formula, space group, case, method, remark, result
cubic tungsten, "Pm3̄n, #223", "vacancy-mediated tin diffusion, on W's site, paired with a vacancy of W", r²SCAN, -, Bader charge of Sn in the lowest-energy configuration 0.15 e; Sn magnetic moment in the lowest-energy configuration 0 μ_B; ΔV_rel (ground state) -3.5 Å³; closest Sn-W contact in the lowest-energy structure 2.76 Å
monoclinic ZrO2, P21/c, "As on O's site, on the O site with 3 Zr neighbours at a mean 2.09 Å, net spin 1 μB at charge 0 and 0 μB at charge -1", r²SCAN, "it has rearranged away from the named sites; one charge is never the lowest (negative U); such barriers missed their lab check, and real ones can be far lower", "classical e⁻ capture barrier (CCD curve crossing, q_initial = 0) 0.15 eV; E_b (Marcus), electron capture, q = 0 0.14 eV"
bare monoclinic HfO2(001), -, "ordered monolayer of the sulfonic acid C10H5F17O3S (R-SO3H → RSO3* + H*, R = 1H,1H,2H,2H-perfluorodecyl, H* on a surface anion)", r2SCAN+rVV10 on rev-vdW-DF2 geometries, "not checked against measurements; the surface may rebuild to a lower form; a small difference, which magnifies errors; at one density or more, includes a rearrangement of the surface", ΔE_rxn per additional molecule for a coverage change from 1.90 to 2.53 nm⁻² (exothermic if negative) -3.7 eV; ΔE_rxn per additional molecule for a coverage change from 2.53 to 3.79 nm⁻² (exothermic if negative) -3.9 eV
gas-phase oxidative addition Ru(PhEt) + SiHCl3 → RuH(SiCl3)(PhEt), -, PhEt: ethylbenzene, PW6B95-D3(BJ)//ωB97X-D3(BJ) (ωB97X-V for some structures), the same calculation in ωB97M-V missed its lab check on transition metals' reaction enthalpies; an atom bridges the metal and another atom in the product, enthalpy of reaction at 298 K -256.2 kJ/mol
amorphous InGaZnO_x (In/Ga/Zn molar ratio 3/1/2), -, "Zn atom (bonded to 4 O; 3.05 Å from the defect) at an O vacancy with one H 4.0 Å away (charge -1; as H on metal; the missing O was bonded to 2 In and 2 Zn; the metals nearest to the vacant site are In at 1.3 Å, In at 1.7 Å, In at 2.8 Å, Zn at 3.8 Å and Ga at 3.8 Å)", r²SCAN, "not checked against measurements; a learned potential made the glass; metals trap two of the electrons, and in HSE06 such forms are almost never as stable as charge +1; without the cell's charged background, about 0.2 eV higher per unit of positive charge; with the core hole its sign may differ", "initial-state Zn 1s binding energy relative to the average for zinc in the defect-free film -0.26 eV; initial-state contribution to the Zn 1s binding energy shift, referenced to the same atom with no defect present -0.02 eV"
the intermediate in the aqueous oxidation of the Si-Si bond of SiH2(SiH3)-SiH3 (a cluster model of silicon) by HO2⁻, -, "4 further explicit waters, etchant at 1 mol/L, multistep oxidation; at this point: with the bond whole", ωB97M-V/SMD//B3LYP-D4, -, Wiberg bond index of the Si–Si bond to the leaving group 0.92; IAO net charge q(Si) of the central atom 0.14 e; charge of the departing Si atom in the intrinsic atomic orbital basis 0.53 e
nitrogen-on-oxygen substitutional defect in amorphous indium-gallium-zinc oxide (In:Ga:Zn molar ratio of 2:2:1), -, "at an O site originally bonded to Ga at 1.85 Å, Ga at 1.86 Å, In at 2.25 Å", r²SCAN, "a learned potential made the glass; not checked against measurements, and a related check on crystals missed; a single hole may be bound too weakly; one site in one model; includes a lasting rearrangement of the glass", effective Hubbard correlation energy U of the defect 0.13 eV
missing O atom near the interface of amorphous La₂O₃ with amorphous HfO₂, -, "3.2 Å into the amorphous HfO2 from interface 1, at a site bonded to 4 Hf", TASK, one site in one model; a metastable level in HSE06; the glass itself may hold the carrier; the defect moves or rebonds away from this site; not converged with the cell's size; a lower structure may be missing; the same calculation in HSE06 missed its lab check, (+2/+1) charge transition level above the a-La₂O₃ VBM 3.95 eV
amorphous In-Zn-O with In:Zn = 1:5, -, "O atom (bonded to 4 Zn; 3.03 Å from the defect) at interstitial H (charge +1; as a hydroxyl; nearest metals Zn at 2.2 Å, Zn at 2.3 Å, Zn at 2.5 Å, Zn at 2.8 Å and Zn at 2.9 Å)", r²SCAN, "not checked against measurements; a learned potential made the glass; without the cell's charged background, about 0.2 eV higher per unit of positive charge; with the core hole its sign may differ", "initial-state O 1s binding energy relative to the average for oxygen in the defect-free film 0.09 eV; initial-state contribution to the O 1s binding energy shift, referenced to the same atom with no defect present 0.49 eV"
amorphous In-Zn-O with In:Zn = 2:1, -, "O atom (bonded to 1 In and 3 Zn; 2.98 Å from the defect) at interstitial H (charge -1; as H on metal; nearest metals Zn at 1.7 Å, In at 2.1 Å, In at 2.2 Å, In at 3.0 Å and In at 3.0 Å)", LAK on r2SCAN geometries, such values missed their lab check; a learned potential made the glass; usually not the lowest form at this charge, electric quadrupole coupling constant C_Q of the O-17 nucleus 2.57 MHz
tetragonal PbTiO3, P4mm, interstitial Mo, DD-RSH-CAM, a lower state may be missing; a further charge may be stable; this method missed its lab check, most positive stable charge 6 e; lowest stable defect charge state 0.00 e
abstraction Hf(CH₃O)₄(g) + CH₃(g) → Hf(CH₃O)₃(HCHO)(g) + CH₄(g), -, -, transition-state theory with Eckart tunneling on PW6B95-D3(BJ)//ωB97X-D3(BJ), not checked against measurements, log10 of the high-pressure-limit rate constant (cm³ molecule⁻¹ s⁻¹) at 100 °C -16.4; log10 of the high-pressure-limit rate constant (cm³ molecule⁻¹ s⁻¹) at 200 °C -15.7; log10 of the high-pressure-limit rate constant (cm³ molecule⁻¹ s⁻¹) at 300 °C -15.2; log10 of the high-pressure-limit rate constant (cm³ molecule⁻¹ s⁻¹) at 400 °C -14.7
amorphous Ga-Zn-O with Ga:Zn = 1:1, -, "O atom (bonded to 2 Ga and 1 Zn; 1.90 Å from the defect) at interstitial H (charge +1; as a hydroxyl; nearest metals Zn at 2.4 Å, Zn at 2.4 Å, Zn at 2.6 Å, Ga at 2.7 Å and Zn at 2.7 Å)", LAK on r2SCAN geometries, such values missed their lab check; a learned potential made the glass; includes a lasting rearrangement of the glass, electric quadrupole coupling constant C_Q of the O-17 nucleus 4.50 MHz
amorphous Ga-Zn-O with Ga:Zn = 1:2, -, "Zn atom (bonded to 5 O; to 4 O without the defect; 2.44 Å from the defect) at interstitial H (charge -1; as a hydroxyl; nearest metals Zn at 2.2 Å, Zn at 2.4 Å, Zn at 2.5 Å, Zn at 2.6 Å and Zn at 2.7 Å)", r²SCAN, "not checked against measurements; a learned potential made the glass; metals trap two of the electrons, and in HSE06 such forms are almost never as stable as charge +1; includes a lasting rearrangement of the glass; without the cell's charged background, about 0.2 eV higher per unit of positive charge; with the core hole its sign may differ", "initial-state Zn 1s binding energy relative to the average for zinc in the defect-free film -0.27 eV; initial-state contribution to the Zn 1s binding energy shift, referenced to the same atom with no defect present -0.12 eV"
zinc-blende CdTe, F-43m, "Zn on Cd's site, charge 0, atom: Te with 1 Zn at 2.68 Å and 3 Cd at 2.85 Å, 2.7 Å from the defect", PBEsol ΔSCF on r2SCAN geometries, "such values missed their lab check, which had only other elements", binding-energy shift of the Te 3d photoemission peak from its position in the defect-free material 0.05 eV
substitutional lead at the Σ7 (321)[1̄11] symmetric tilt grain boundary of fcc Al, -, "one Pb atom per 0.30 nm² of boundary, pulled along its normal at 0 K with the lateral lattice held, 52-site bicrystal 4.9 Å across at its narrowest with boundaries 14 Å apart", RPBE, "not checked against measurements; a rearranged structure's, as its atoms slid first; usually a few % past an instability", peak normal stress σ_max in an ab initio tensile test 5.6 GPa
reaction Ru(CH2CHCHCH2)(PhEt)* → Ru(cyclo[C(CH2CH2)CHCHCHCHCH])(CH2CHCHCH2)* + H* on Ru(10-15) precovered with 11.8 H per nm², -, "1.69 nm² cell, PhEt: ethylbenzene", rev-vdW-DF2, "this method missed its lab check on clean surfaces' barriers; an adsorbate's ring lies on the surface, and has nearly left its metal", energy barrier for the surface reaction from the adsorbed initial state 1.16 eV
phosphorus-doped 2H-MoSe₂ (P63/mmc) at a doping level of 6.7×10²⁰ atoms/cm³ (2.08% Se-site substitution), -, "bulk layered crystal, periodic array of neutral dopants, at the undoped r2SCAN+rVV10 lattice, no spin-orbit coupling", HSE06 on r2SCAN+rVV10 geometries, this method missed its lab check, theoretical doped-minus-undoped band gap difference using the host-like band edges -0.162 eV
amorphous In-Zn-O with In:Zn = 1:2, -, "O atom (bonded to 2 In and 2 Zn at 1.99 to 2.21 Å), defect-free, quenched sample 5", HSE06 on r2SCAN geometries, such values missed their lab check; a learned potential made the glass, electric quadrupole coupling constant C_Q of the O-17 nucleus 2.94 MHz
"(Ge, Ce):Hf₀.₅Zr₀.₅O₂, antipolar orthorhombic Pbca, Ge/(all cations) = 3.12%, Ce/(all cations) = 3.12%", -, "stress-free, one quasi-random Hf15Zr15GeCeO64 cell", r2SCAN+rVV10, -, ECN of Ge 5.7; mean bond length at Ge sites 1.956 Å; ECN of Hf 6.8; mean bond length at Hf sites 2.135 Å; ECN of Zr 6.8; mean bond length at Zr sites 2.148 Å
zincite (zinc(II) oxide), -, "Os_Zn defect, net spin 1 μB at charge +3 and 0 μB at charge +2", HISS + one-dimensional multiphonon theory with HSE06 coupling, "other routes probably dominate; depends on where the coupling is taken; such values missed their lab check badly, and real capture can be far faster", "direct multiphonon electron capture cross-section at room temperature, charge state +3 5.2e-19 cm²"
otherwise H-terminated Si(110), -, "reaction SiH3CH3(g) → SiH3* + CH3* (dissociative adsorption) at two top atoms that face each other across a trough (bare Si and bare Si), 1.25 nm² cell", transition-state theory on HSE06-D3(BJ)//r2SCAN+rVV10, r2SCAN+rVV10 missed its lab check on barriers, "log10 k (s⁻¹) for barrier crossing from the adsorbed state, 800 °C 8.1; log10 k (s⁻¹) for barrier crossing from the adsorbed state, 1000 °C 8.5"
low quartz (silicon dioxide), -, "nearest-neighbor V_O–C_O pair, net spin 2 μB at charge 0 and 1 μB at charge -1", DD-r2SCAN, "the spin is unsure; such barriers missed their lab check, and real ones can be far lower", "classical e⁻ capture barrier (CCD curve crossing, q_initial = 0) 1.91 eV; E_b (Marcus), electron capture, q = 0 1.89 eV"
the aqueous cleavage of the Si-Si bond of SiH(SiH3)2-SiH3 (a cluster model of silicon) by HF, -, "4 further explicit waters, etchant at 1 mol/L, an alternative to the lowest path found, direct path with no adduct", r2SCAN-D4/SMD//B3LYP-D4, this method missed its lab check, largest free energy barrier at 25 °C measured from the reactants or any preceding minimum 124.2 kJ/mol